Calculated properties

1. Mg-doped wurtzite ZnO with Mg on 33.3% of cation sites, zero external stress, random alloy modelled by one Zn32Mg16O48 SQS: r2SCAN+rVV10 (remark: this method missed its lab check) optical permittivity perpendicular to c 3.66, optical permittivity along c 3.73
2. clean p(2×2)-reconstructed Ge(100) surface with asymmetric (buckled) dimers after uptake of 4.7 Br atoms/nm², 1.28 nm² supercell: r2SCAN+rVV10 (remark: this method missed its lab check on level shifts) highest occupied level of the slab's upper half (relative to vacuum) -5.97 eV, lowest unoccupied level of the slab's upper half (relative to vacuum) -5.36 eV
3. clean amorphous InGaZnO4, Cl atom (in ClMoO2; bonded to Mo) of reacted MoO2Cl2 (split into ClMoO2 (on Ga and O) and Cl (on Zn)), θ = 0.86 nm⁻²: r2SCAN+rVV10 (remark: one small patch, and a learned potential made the glass; other products may be lower) bond length Cl-Mo 2.23 Å, height above the adsorbate-free surface's top heavy atom -0.1 Å
4. monoclinic hafnium(IV) oxide, substitutional P on the Hf site, spin magnetic moments of 0 and 1 μB in charge states +1 and 0, respectively, metastable in charge state 0: HISS (remark: one charge is never the lowest (negative U); such values missed their lab check) vertical photoionization energy (electron release from charge 0) 2.12 eV
5. La + Au system (two neutral atoms in free space), energies in the center-of-mass system, collision at zero impact parameter, lowest state found: scalar-relativistic r2SCAN (remark: not checked against measurements; r2SCAN's free La atom has a configuration that isn't the lowest in CCSD(T)) distance of closest approach (at 1 eV) 1.992 Å, distance of closest approach (at 3 eV) 1.909 Å, distance of closest approach (at 10 eV) 1.738 Å, distance of closest approach (at 30 eV) 1.524 Å, distance of closest approach (at 100 eV) 1.263 Å
6. solid Al2(dmap)2(Me)4, molecular crystal, space group P21/c, 4 formula units per primitive cell, hypothetical packing copied from the In analogue, an ordered model of a disordered crystal: rev-vdW-DF2 mean Al-O bond length 1.917 Å, mean Al-C bond length 1.996 Å, mean Al-N bond length 2.372 Å, shortest intermolecular H-H contact 2.11 Å, shortest intermolecular C-H contact 2.70 Å, shortest intermolecular C-C contact 3.73 Å
7. 4H-SiC(0001), with one H on each top Si atom, after adsorbing 6.1 H per nm², 0.98 nm² supercell: r2SCAN+rVV10 (remark: a rebuilt layer, which a real surface needn't reach; from a provisional projection; on the hexagonally stacked one of this polytype's two terraces) mean H-C ICOHP (added H bonded to 1 C) -8.63 eV, mean H-C bond order ICOBI (added H bonded to 1 C) 0.91
8. Se-doped InAs (F-43m, 6.6×10²⁰ cm⁻³, 3.7% of As sites substituted), periodic dopant array, charge state q = 0, cell fixed to the undoped r2SCAN+rVV10 lattice, no SOC: HSE06 on r2SCAN geometries (remark: not checked against measurements) band velocity relative to the undoped band's (corrected for the array's band folding, at the Fermi surface) 0.99, spectral weight kept by the unfolded band (at the Fermi surface) 93 %, share of the band on Se (at the Fermi surface) 2.6 %, share of the band on the replaced atom before doping (at the Fermi surface) 1.5 %
9. amorphous Al2O3 surface bearing 7.2 OH groups per nm², reaction [C4H10O3P]* + Ru(tmm)(CO)3 → [C4H10O3P]Ru(tmm)(CO)2* + CO (Ru(tmm)(CO)3 = tricarbonyl(trimethylenemethane)ruthenium) at a full inhibitor layer of butylphosphonic acid (bound by BuPO3H2 + OH* → PC4H10O3* + H2O; 5.4 per nm²), surface cell area 1.11 nm², p = 10 Pa: transition-state theory on ωB97M-V//r2SCAN+rVV10 (remark: not checked against measurements; from a constrained structure, not a true saddle; one patch of a glass that a learned potential made; the final products' energy is unknown; the reference layer relaxed to a lower form; the slab has a lower form; with estimated vibrations) log10 of the net rate per site in s⁻¹, ignoring competing reactions (150 °C) -37.4, log10 of the net rate per site in s⁻¹, ignoring competing reactions (250 °C) -30.6, log10 of the net rate per site in s⁻¹, ignoring competing reactions (350 °C) -25.9
10. the gas-phase dissociative electron attachment e⁻ + Zr(NMe2)(OH)3 → Zr(NMe2)(OH)2⁻ + OH: PBE0-D3(BJ)//ωB97X-D3(BJ) (remark: not checked against measurements) thermochemical threshold energy at 0 K 5.03 eV
11. second activated complex formed as H3PO4 splits the gallium–oxygen bond of Ga(OH)2(H2O)-OGa(OH)2(H2O) (a cluster mimicking Ga2O3) in aqueous solution, 3 further explicit waters, etchant at 1 mol/L, a path on which the metal first binds the new group; at this point: Ga-O breaks: ωB97M-V/SMD//B3LYP-D4 Ga-O Wiberg bond order (bond to the leaving group) 0.07, intrinsic atomic orbital charge on the central Ga 1.40 e, intrinsic atomic orbital charge on the leaving O -0.86 e
12. the gas-phase reaction AsH2(OSiMe3) → AsH2 + OSiMe3: a collision-limit estimate on r2SCAN-D4//PBE0-D3(BJ) (remark: not checked against measurements) log10 of an upper bound on the high-pressure rate constant in s⁻¹ (200 °C) -16.0, log10 of an upper bound on the high-pressure rate constant in s⁻¹ (300 °C) -10.0, log10 of an upper bound on the high-pressure rate constant in s⁻¹ (400 °C) -5.8
13. hydroxylated α-cristobalite SiO2(101) (single silanols, 4.9 OH/nm²), reaction O-H* + Si2H6 → O-SiH2(SiH3)* + H2 (first ligand exchange), cell area 1.63 nm²: transition-state theory on RPBE//r2SCAN+rVV10 (remark: r2SCAN+rVV10 missed its lab check on barriers) log10 of the rate of crossing the barrier in s⁻¹ (from the gas at 1 Torr, per free site, 100 °C) -23.6, log10 of the rate of crossing the barrier in s⁻¹ (from the gas at 1 Torr, per free site, 200 °C) -18.4, log10 of the rate of crossing the barrier in s⁻¹ (from the gas at 1 Torr, per free site, 300 °C) -14.9, log10 of the rate of crossing the barrier in s⁻¹ (from the gas at 1 Torr, per free site, 400 °C) -12.4
14. star-C4 adsorbed on Al/Ir-terminated IrAl(110), star-C4: three bare carbon atoms around a fourth: optB88-vdW//rev-vdW-DF2 (remark: the same calculation in rev-vdW-DF2 missed its lab check) formation energy (against CH4(g) and H2(g)) 9.34 eV
15. CsCl-type RhIn in Pm-3m, geometry optimized at the r²SCAN level: HSE (remark: the lattice has imaginary phonons at 295 K in one or more functionals) ballistic conductance per area (across the (001) plane) 0.525 ×10¹⁵ S/m², ballistic conductance per area (across the (110) plane) 0.464 ×10¹⁵ S/m², ballistic conductance per area (across the (111) plane) 0.476 ×10¹⁵ S/m²
16. a free-standing (011) film of 8 cation layers cut from polar orthorhombic (Pca21) ZrO2, polar axis c, with 1 × (O added as a peroxide) on each face per 38 Å² cell, faces named by its polarization as cut: LDA on r2SCAN+rVV10 geometries (remark: not checked against measurements) energy of the crystal that it was cut from relative to the bulk monoclinic (P21/c) phase 40.1 meV per cation
17. the gas-phase reaction FeCp2 + HF → FeCpF + CpH: PBE0-D3(BJ) magnitude of the transition state's imaginary frequency 821 cm-1, F-H distance in the transition state (breaking bond) 1.246 Å, Fe-C distance in the transition state (breaking bond) 3.096 Å, C-H distance in the transition state (forming bond) 1.311 Å, Fe-F distance in the transition state (forming bond) 1.921 Å
18. loss of O⁻ from TaOI2 on gas-phase electron attachment to leave neutral TaI2: r2SCAN-D4//ωB97X-D3(BJ) (remark: not checked against measurements; a ground state's spin is unsure) thermochemical threshold energy at 0 K 6.80 eV
19. titanium(III) nitride in Fm-3m, H randomly substituted for N, 24% of N sites, equivalent to 12.0 per 100 total lattice sites: GGA-PBEsol density of states at the Fermi level 0.42 states/(eV atom)
20. gas-phase ion-pair formation e⁻ + Si(NSi2H6) → Si⁻ + NSi2H6⁺ (rearranged) + e⁻: CCSD(T)//ωB97X-D3(BJ) (remark: not checked against measurements) thermochemical threshold energy at 0 K 8.89 eV
21. amorphous In-Ga-Zn-O (In:Ga:Zn = 2:2:1), O atom (bonded to 2 In and 1 Ga; 3.90 Å from the defect) at interstitial H (charge +1; as a hydroxyl; nearest metals Zn at 2.3 Å, In at 2.5 Å, Zn at 2.6 Å, In at 2.6 Å and In at 2.8 Å): r²SCAN (remark: such values missed their lab check; a learned potential made the glass) quadrupole coupling C_Q of ¹⁷O 3.01 MHz, field-gradient asymmetry η 0.38
22. gaseous SF3Br, name: bromotrifluorosulfur: B2GP-PLYP-D3(BJ)//ωB97X-D3(BJ) adiabatic ionization energy 9.65 eV
23. amorphous In-Ga-Zn oxide (In:Ga:Zn = 5:1:6), Zn atom (bonded to 4 O at 1.96 to 2.02 Å), defect-free, quenched sample 2: LAK on r2SCAN geometries (remark: such values missed their lab check; a learned potential made the glass; the sign means little, as η is near 1) quadrupole coupling C_Q of ⁶⁷Zn 18.4 MHz
24. transition state of the gas-phase protolysis MoO2Br2 + CH3CH(CH3)OH → MoO2(CH3CH(CH3)O)Br + HBr, singlet PES: ωB97X-D3(BJ) Mo-Br distance (breaking bond) 2.99 Å, Mo-Br Mayer bond order (breaking bond) 0.40, H-O distance (breaking bond) 1.34 Å, H-O Mayer bond order (breaking bond) 0.26, Mo-O distance (forming bond) 1.95 Å, Mo-O Mayer bond order (forming bond) 0.67